Q: What does rev-vdW-DF2 give for the reaction SiI3* → SiI2* + I* on Si-terminated tetragonal WSi2(112) (remark: this method missed its lab check)?
A: The activation barrier from the adsorbed reactant is 0.29 eV.

Task: estimate the r2SCAN+rVV10 result for SiH2I2 on bare θ-phase TaN(0001) terminating in Ta (coverage 1.12 per nm², reacted: split into SiH2 (on Ta) and 2 × I (on Ta), 2 I-Si bonds opened) (remark: the surface is metastable, as it has a lower form).
Answer: shortest bond from adsorbate I to surface Ta 2.81 Å, shortest bond from adsorbate Si to surface Ta 2.50 Å and shortest bond from adsorbate H to surface Ta 1.90 Å